* MnCO3 (space group R3): HSE06 computed band gap 5.36 eV
* β-Zr (space group Im-3m): r2SCAN theoretical density 6.61 g cm⁻³, formation energy with respect to competing phases 131 meV atom⁻¹, cohesive energy 5.56 eV/atom, Fermi-level density of states 1.69 per eV per atom; vs experiment: density = 6.45 g/cm³ (β, high-temperature phase, first solid formed on freezing); Zr (P63/mmc): cohesive energy = 611 kJ/mol, or 6.33 eV per atom (298 K)
* LiCrF5 (lithium chromium fluoride) (space group C2/c): r²SCAN+U largest atom-resolved magnetic moment 1.61 μB, saturation magnetization 0.00 T, ferromagnetic stabilization energy relative to the lowest competing magnetic order -3 meV per magnetic atom
* ThIr3B2 (space group P6/mmm): r2SCAN largest atom-resolved magnetic moment 0.11 μB, saturation magnetization 0.03 T, spin polarization ratio at the Fermi energy (absolute value) 11 %
* NaTi2VO6 (sodium titanium vanadium oxide) (space group Amm2): r2SCAN E_f -2.94 eV/atom
* SrCrCl4 (space group I4/mcm): r²SCAN+rVV10 E_f -2.17 eV/atom
* La2ZnO2Cl4 (space group P-4m2): r²SCAN+rVV10 theoretical density 4.61 g cm⁻³, cohesive energy 5.17 eV/atom
* Mn-Rh-Pd compound Mn2RhPd (space group I4/mmm): r²SCAN+rVV10 magnetization M 0.00 μB per atom
* Tl2CuAuTe2 (thallium copper gold telluride) (space group Pmn21): r²SCAN+rVV10 magnetization M 0.00 μB per atom
* PbSnTeSe (space group R3m): HSE06 computed min. direct gap 0.41 eV
* Ba2Mn2ZnAs2O2 (space group I4/mmm): r2SCAN volume 19.5 Å³ per atom
* NaAlS2 (space group I-42d): HSE06 computed min. direct gap 4.79 eV